Simulation summary

With DFT-r2SCAN, we obtain for YCoAl5 (space group P4/mmm) a volume-normalised absorption cross-section of a small spherical particle in water over 400–700 nm of 12 μm²/μm³ and a volume-normalised absorption cross-section of a small spherical particle in water over 700–1350 nm of 6.2 μm²/μm³.
Calculations on Sc3Pd2Ag3 (space group P-62m) with DFT-r2SCAN yield a volume-normalised absorption cross-section of a small spherical particle in water over 400–700 nm of 25 μm²/μm³ and a volume-normalised absorption cross-section of a small spherical particle in water over 700–1350 nm of 6.0 μm²/μm³.
With DFT-r2SCAN, we obtain for BaMgIn6 (space group P4/mmm) a volume-normalised absorption cross-section of a small spherical particle in water over 400–700 nm of 13 μm²/μm³ and a volume-normalised absorption cross-section of a small spherical particle in water over 700–1350 nm of 4.0 μm²/μm³.
With r2SCAN+rVV10, we obtain for Sr2Ge2Bi (space group Cmmm) a volume-normalised absorption cross-section of a small spherical particle in water over 400–700 nm of 11 μm²/μm³ and a volume-normalised absorption cross-section of a small spherical particle in water over 700–1350 nm of 11 μm²/μm³.
With DFT-r2SCAN, we obtain for Y4As3S (space group I4/mmm) a volume-normalised absorption cross-section of a small spherical particle in water over 400–700 nm of 9.9 μm²/μm³ and a volume-normalised absorption cross-section of a small spherical particle in water over 700–1350 nm of 14 μm²/μm³.
Calculations on La2PdPt4As3 (space group P-4m2) with DFT-r2SCAN yield a volume-normalised absorption cross-section of a small spherical particle in water over 400–700 nm of 15 μm²/μm³ and a volume-normalised absorption cross-section of a small spherical particle in water over 700–1350 nm of 6.4 μm²/μm³.
With DFT-r2SCAN, we obtain for Hf2Ir5Pt (space group Pbam) a volume-normalised absorption cross-section of a small spherical particle in water over 400–700 nm of 9.4 μm²/μm³ and a volume-normalised absorption cross-section of a small spherical particle in water over 700–1350 nm of 4.9 μm²/μm³.
Calculations on BaAu4Bi4 (space group P42/nmc) with r2SCAN+rVV10 yield a volume-normalised absorption cross-section of a small spherical particle in water over 400–700 nm of 12 μm²/μm³ and a volume-normalised absorption cross-section of a small spherical particle in water over 700–1350 nm of 3.9 μm²/μm³.
Calculations on TlSr(CO3)2 (space group C2/c) with DFT-r2SCAN yield a volume-normalised absorption cross-section of a small spherical particle in water over 400–700 nm of 5.3 μm²/μm³ and a volume-normalised absorption cross-section of a small spherical particle in water over 700–1350 nm of 9.7 μm²/μm³.
Calculations on HfFeCo (space group Imma) with DFT-r2SCAN yield a volume-normalised absorption cross-section of a small spherical particle in water over 400–700 nm of 12 μm²/μm³ and a volume-normalised absorption cross-section of a small spherical particle in water over 700–1350 nm of 3.6 μm²/μm³.
With DFT-r2SCAN, we obtain for Ca3ScAl8 (space group R3m) a volume-normalised absorption cross-section of a small spherical particle in water over 400–700 nm of 15 μm²/μm³ and a volume-normalised absorption cross-section of a small spherical particle in water over 700–1350 nm of 6.3 μm²/μm³.
Calculations on Zr6InAl (space group P4/mmm) with DFT-r2SCAN yield a volume-normalised absorption cross-section of a small spherical particle in water over 400–700 nm of 14 μm²/μm³ and a volume-normalised absorption cross-section of a small spherical particle in water over 700–1350 nm of 4.4 μm²/μm³.
With DFT-r2SCAN, we obtain for Nb9Ni4Si (space group I4/mcm) a volume-normalised absorption cross-section of a small spherical particle in water over 400–700 nm of 11 μm²/μm³ and a volume-normalised absorption cross-section of a small spherical particle in water over 700–1350 nm of 3.1 μm²/μm³.
Calculations on Mg2NbPd9 (space group P4/mmm) with DFT-r2SCAN yield a volume-normalised absorption cross-section of a small spherical particle in water over 400–700 nm of 12 μm²/μm³ and a volume-normalised absorption cross-section of a small spherical particle in water over 700–1350 nm of 3.6 μm²/μm³.
Calculations on PtTeS (space group P3m1) with r2SCAN+rVV10 yield a volume-normalised absorption cross-section of a small spherical particle in water over 400–700 nm of 11 μm²/μm³ and a volume-normalised absorption cross-section of a small spherical particle in water over 700–1350 nm of 3.6 μm²/μm³.
Calculations on HfZr7 (space group Immm) with DFT-r2SCAN yield a volume-normalised absorption cross-section of a small spherical particle in water over 400–700 nm of 13 μm²/μm³ and a volume-normalised absorption cross-section of a small spherical particle in water over 700–1350 nm of 4.2 μm²/μm³.
Calculations on La3Ni3Zn (space group Cmcm) with DFT-r2SCAN yield a volume-normalised absorption cross-section of a small spherical particle in water over 400–700 nm of 14 μm²/μm³ and a volume-normalised absorption cross-section of a small spherical particle in water over 700–1350 nm of 4.7 μm²/μm³.
Calculations on Ni2MnSi (space group Fm-3m) with DFT-r2SCAN yield a volume-normalised absorption cross-section of a small spherical particle in water over 400–700 nm of 17 μm²/μm³ and a volume-normalised absorption cross-section of a small spherical particle in water over 700–1350 nm of 11 μm²/μm³.
Calculations on LaCuAs2 (space group I4/mmm) with DFT-r2SCAN yield a volume-normalised absorption cross-section of a small spherical particle in water over 400–700 nm of 14 μm²/μm³ and a volume-normalised absorption cross-section of a small spherical particle in water over 700–1350 nm of 6.9 μm²/μm³.
With DFT-r2SCAN, we obtain for Dy5Au2Bi (space group I4/mcm) a volume-normalised absorption cross-section of a small spherical particle in water over 400–700 nm of 22 μm²/μm³ and a volume-normalised absorption cross-section of a small spherical particle in water over 700–1350 nm of 6.4 μm²/μm³.
Calculations on ScTiNiCu (space group F-43m) with DFT-r2SCAN yield a volume-normalised absorption cross-section of a small spherical particle in water over 400–700 nm of 18 μm²/μm³ and a volume-normalised absorption cross-section of a small spherical particle in water over 700–1350 nm of 8.3 μm²/μm³.
With DFT-r2SCAN, we obtain for Hf2CuAg3 (space group P4mm) a volume-normalised absorption cross-section of a small spherical particle in water over 400–700 nm of 15 μm²/μm³ and a volume-normalised absorption cross-section of a small spherical particle in water over 700–1350 nm of 5.2 μm²/μm³.
Calculations on Cu5AuGe2 (space group I4/mmm) with DFT-r2SCAN yield a volume-normalised absorption cross-section of a small spherical particle in water over 400–700 nm of 23 μm²/μm³ and a volume-normalised absorption cross-section of a small spherical particle in water over 700–1350 nm of 1.8 μm²/μm³.
Calculations on IrPt5Zn6 (space group P2/m) with DFT-r2SCAN yield a volume-normalised absorption cross-section of a small spherical particle in water over 400–700 nm of 20 μm²/μm³ and a volume-normalised absorption cross-section of a small spherical particle in water over 700–1350 nm of 5.5 μm²/μm³.